Calculated properties

vtms adsorbed on Al/Cu-terminated η2-CuAl(001) (axes b < c < a), vtms: vinyltrimethylsilane, SiC5H12 by rev-vdW-DF2 (remark: this method missed its lab check) -> energy of adsorption (negative = exothermic) -1.67 eV, formation energy relative to CH₄(g), SiH₄(g) and H₂(g) 1.47 eV
oxidation of the Si–H bond in the silicon cluster model Si(SiH₃)(OH)₂–H by aqueous H₂SO₅, 3 further explicit waters, etchant at 1 mol/L, its parts already together, multistep oxidation by LC-ωPBE-D3(BJ)/SMD//B3LYP-D4 (remark: this method missed its lab check; the change with temperature is unreliable) -> log10 of the per-bond transition state theory rate in s⁻¹ at 80 °C with 1 M preformed etchant complex -4.6, log10 of the per-bond transition state theory rate in s⁻¹ at 130 °C with 1 M preformed etchant complex -3.6
a-GaZnO (Ga:Zn = 2:1), Zn atom (bonded to 3 O; 3.98 Å from the defect) at an O vacancy holding one H (charge +1; as H on metal; the missing O was bonded to 2 Ga and 1 Zn; nearest metals Ga at 1.9 Å, Zn at 2.0 Å, Ga at 2.5 Å, Ga at 2.5 Å and Zn at 3.5 Å) by DFT (r2SCAN) (remark: such values missed their lab check; a learned potential made the glass; includes a lasting rearrangement of the glass) -> ⁶⁷Zn quadrupolar coupling constant C_Q 52.8 MHz, η (EFG) 0.41
dissociation of adsorbed CH₃CHCH₂ into adsorbed CH₂CHCH₂ and H on the N/Ti-terminated TiN(100) surface by harmonic transition-state theory on RPBE//rev-vdW-DF2 (remark: the reactant is unbound in this method, so this means little) -> log10 k_fwd (s⁻¹) at 200 °C -0.4, log10 k_fwd (s⁻¹) at 300 °C 1.7, log10 k_fwd (s⁻¹) at 400 °C 3.2
a single Ru adatom on Cu(111) with Ti in a quarter of its top layer by r2SCAN+rVV10 (remark: this method missed its lab check on metal adatoms; the added element's arrangement is assumed) -> adatom adsorption energy, E_ads = E(slab+atom) − E(slab) − E(atom) -5.020 eV
reconstructed clean β-Si₃N₄(0001), one impact of a neutral 25 eV Ar atom, incident along the normal, on a line that passes 1.78 Å from N 0.8 Å below the top and 0.46 Å from Si 1.9 Å below the top, slab at 0 K by r2SCAN molecular dynamics (remark: not checked against measurements; one trajectory, not a mean) -> kinetic energy of the scattered Ar 4.25 eV, fraction of incident energy retained by the reflected Ar 17.0 %, angle of emergence of the backscattered Ar from the normal 6 degrees, change in flight direction of the Ar projectile on reflection 174 degrees
dissociation of adsorbed CH₂CCHC into adsorbed CH₂CCC and H on the Co/Si-terminated CoSi₂(110) surface by rev-vdW-DF2 (remark: this method missed its lab check) -> forward activation barrier from the adsorbed reactant 1.02 eV
hexagonal gallium nitride, complex formed by a manganese atom occupying a gallium lattice site and a fluorine interstitial defect, charge 0, spin 3/2, about Cs symmetry, nucleus: Ga with 4 N at 1.93 to 1.96 Å, 3.19 Å from the atom with the most spin, mean of 2 alike by PBEsol on HSE06 geometries -> ⁶⁹Ga quadrupolar coupling constant CQ 6.70 MHz, N↑ − N↓ in the atom's Voronoi cell 0.005 electrons
surface reaction MoO₂I₂_ads → MoOI₂_ads + O_ads on Mo(110) with 10.7 × 10¹⁴ cm⁻² of preadsorbed NH, 1.12 nm² cell by r2SCAN+rVV10//rev-vdW-DF2 (remark: the same calculation in rev-vdW-DF2 missed its lab check on clean surfaces' barriers; the saddle has no imaginary mode on a rigid slab; the layer rearranges into a higher form than its reference, and a lower one may exist) -> TS energy vs. gas-phase reactant -3.15 eV, TS energy shift, covered minus clean surface, gas-referenced 3.40 eV
polar Pca2₁ HfO₂ with cation-site Y and anion-site H fractions of 3.12% and 1.56% respectively, stress-free, one quasi-random Hf31YO63H cell, uniform polarization reversal through the tetragonal structure by HSE06 on r2SCAN+rVV10 geometries (remark: not checked against measurements) -> energy barrier for polarization reversal 73.7 meV per formula unit
monoclinic gallium oxide, complex formed by a calcium atom occupying a gallium lattice site and a titanium atom occupying a gallium lattice site, charge +1, spin 1/2, on the Ga site with 6 O at a mean 2.00 Å and the Ga site with 6 O at a mean 2.00 Å, about C1 symmetry, nucleus: Ti with 6 O at 1.81 to 2.11 Å, part of the defect, 5.12 Å from the atom with the most spin by hybrid DFT (HSE06) (remark: transition-metal guests' couplings missed their lab check) -> ⁴⁷Ti hyperfine matrix eigenvalue with the smallest absolute value 0.03 MHz, principal value of A(⁴⁷Ti) with the second-largest magnitude 0.03 MHz, principal titanium-47 hyperfine parameter of greatest magnitude -0.05 MHz, core-polarization (CP) term of the ⁴⁷Ti contact hyperfine interaction -0.01 MHz
monoclinic zirconia in #14, complex formed by a fluorine atom occupying an oxygen lattice site and a niobium atom occupying a zirconium lattice site, charge +1, spin 1/2, on the O site with 3 Zr at a mean 2.09 Å, about C1 symmetry, nucleus: O with 1 Nb at 2.08 Å and 3 Zr at 2.19 to 2.29 Å, 2.08 Å from the atom with the most spin by hybrid DFT (HSE06) -> ¹⁷O HFC principal value Aii (lowest in magnitude) 5.92 MHz, ¹⁷O principal hyperfine coupling constant (middle by magnitude) -5.95 MHz, ¹⁷O A-tensor eigenvalue of largest magnitude 6.68 MHz, A_iso^core(¹⁷O) 1.63 MHz